compound	symmetry	system	theory	remark	result
Zr3Cu(001) surface	P4/mmm	top layer Zr, then Zr and Cu and, on the other side, top layer Zr, then Cu	DFT-r2SCAN	-	mean E_surf 1.83 J/m^2; tensile surface stress averaged over both faces and all in-plane directions 1.6 N/m
Ag2InGaTe4(101) surface	I-4	top layer Ag, then Te and Ag, from the bulk band edges	r2SCAN+rVV10	-	ionization energy 5.1 eV
Ba2NdRuO6	C2/m	(100) surface, ending in O over 2 Ba, from the bulk band edges	DFT-r2SCAN	4f levels left out	E_vac − E_CBM 2.4 eV
delafossite CuScO2	R-3m	native Cu interstitial	r2SCAN with HSE06 band edges	-	number of unpaired electrons per defect of charge +1 0.00; number of unpaired electrons per defect of charge 0 1; number of unpaired electrons per defect of charge -1 0.00
Sr3GeN3(0001) surface	R-3	top layer 3 Sr, then Ge, from the bulk band edges	DFT-HSE06	-	ionization energy 2.9 eV
stannite-type Cu2HgSnTe4	-	vacancy on the Hg sublattice, at the chemical potential limit most favorable to the defect	r2SCAN+rVV10 with HSE06 band edges	further charges may be stable	formation energy (charge 0, Fermi level at VBM) 1.22 eV; formation energy (charge -1, Fermi level at VBM) 1.25 eV; formation energy (charge -2, Fermi level at VBM) 1.35 eV
MoB3(01-12) surface	R-3m	top layer half a plane of B, then MoB2	DFT-r2SCAN	-	vacuum work function 5.4 eV
Sc2Te0.312Se2.688	Fddd	random alloy	DFT-HSE06	-	calculated bandgap 1.2 eV
BaCaMgSbP	Cmc21	Li on Mg's site	DFT-HSE06	-	(-/0) defect level above the top of the valence band 0.04 eV; (-/0) defect level below the bottom of the conduction band 1.26 eV
IrV2S6	P-1	-	DFT-HSE06	-	calculated Eg (monolayer) 1.56 eV
moskvinite KNa2YSi6O15	-	vacancy on the Na sublattice	r2SCAN with HSE06 band edges	further charges may be stable	number of unpaired electrons per defect of charge 0 1; number of unpaired electrons per defect of charge -1 0.00
Ba4Nb3O12(10-10) surface	P63mc	top layer half a plane of O, then Ba2Nb2O2, 6 O and Ba3Nb2O3	DFT-r2SCAN	-	vacuum work function 6.1 eV